First-principles data

Q: What does SevenNet-0 (machine-learned potential) give for orthorhombic Cr2NF2Cl in Pmmm, no. 47?
A: The bulk modulus B is 96 GPa.

Q: What does r2SCAN give for rhombohedral ordered Sn0.125Ge0.125Si0.75 in R3m, no. 160?
A: The bulk modulus B is 84 GPa.

Q: What does MACE-MPA-0 (machine-learned potential) give for orthorhombic MnFeB2 in Pmc2_1, no. 26?
A: The bulk modulus B is 197 GPa.

Q: What does PET-OMat-S (machine-learned potential) give for monoclinic Co3PdGeSi3 in Pm, no. 6?
A: The bulk modulus B is 168 GPa.

Task: estimate the r²SCAN+D3(BJ)-ATM+SOC result for cubic InTe in Fm-3m, no. 225.
Answer: bulk modulus B 48 GPa
Measurements on InTe (Fm-3m) find a bulk modulus of 69.7 GPa (6-coordinate).

Q: What does MACE-MPA-0 (machine-learned potential) give for trigonal CoPtNi in P3m1, no. 156?
A: The bulk modulus B is 216 GPa.

Q: What does LDA give for PtSb2 in P-3m1?
A: The bulk modulus B is 88 GPa.

Task: estimate the SevenNet-0 (machine-learned potential) result for wurtzite InSb in P63mc.
Answer: bulk modulus B 37 GPa
In experiments on InSb (zincblende, F-43m), the bulk modulus is 45.6 GPa (ultrasonic).

Q: What does PET-OMat-S (machine-learned potential) give for monoclinic CsFeTe2 in C2/c, no. 15?
A: The bulk modulus B is 10 GPa.

Q: What does PET-MAD-S 1.6 (machine-learned potential) give for tetragonal NaCuBr2 in P4/mmm, no. 123?
A: The bulk modulus B is 36 GPa.

Q: What does MACE-MPA-0 (machine-learned potential) give for trigonal MgGeNBi in P3m1, no. 156?
A: The bulk modulus B is 34 GPa.

Q: What does PET-OMAD-S (machine-learned potential) give for tetragonal GaBAs2 in P-4m2, no. 115 (with the lattice vectors of AlBAs2)?
A: The bulk modulus B is 87 GPa.

Task: estimate the PBEsol result for cubic Pd2Si in Fm-3m, no. 225.
Answer: bulk modulus B 182 GPa

Q: What does PET-OMat-S (machine-learned potential) give for tetragonal RuRhAl2 in P4/mmm, no. 123?
A: The bulk modulus B is 192 GPa.

Q: What does PET-OMat-S (machine-learned potential) give for MnCoNi in P3m1?
A: The bulk modulus B is 100 GPa.

Task: estimate the PBEsol result for cubic SrTiO3 in Pm-3m, no. 221 (with the lattice vectors of SrFeO3).
Answer: bulk modulus B 258 GPa
In experiments on unstrained SrTiO3 (perovskite, cubic, Pm-3m), the bulk modulus is 174.1 GPa (298 K, adiabatic, from single-crystal elastic constants, ultrasonic pulse).

Q: What does Stillinger-Weber (force field) give for Hg5SeTe4 in Imm2?
A: The bulk modulus B is 44 GPa.

Q: What does PBE+D3(BJ) give for cubic CsRbSnI6 in F-43m, no. 216?
A: The bulk modulus B is 13 GPa.

Task: estimate the LDA result for Ni in Fm-3m.
Answer: bulk modulus B 258 GPa
Measurements on it find a bulk modulus of 186 GPa (isothermal).

Q: What does PET-MAD-S 1.6 (machine-learned potential) give for orthorhombic ordered Ti0.5Zr0.5WSi2 in Pmm2, no. 25 (remark: doubtful: it relaxed to a cell whose proportions differ from the given one's by over 8%)?
A: The bulk modulus B is 142 GPa.

Task: estimate the LDA result for hexagonal MoSeTe in P6_3mc, no. 186.
Answer: bulk modulus B 50 GPa

Q: What does MACE-MPA-0 (machine-learned potential) give for monoclinic SnSiN2O in Cc, no. 9?
A: The bulk modulus B is 70 GPa.

Task: estimate the SevenNet-0 (machine-learned potential) result for monoclinic Sc2Ga2SiO8 in C2/m, no. 12.
Answer: bulk modulus B 158 GPa

Q: What does PBE+D3(BJ) give for tetragonal GeS2 in I-42d, no. 122?
A: The bulk modulus B is 25 GPa.
When GeS2 (amorphous) is measured, the bulk modulus is 13.5 GPa.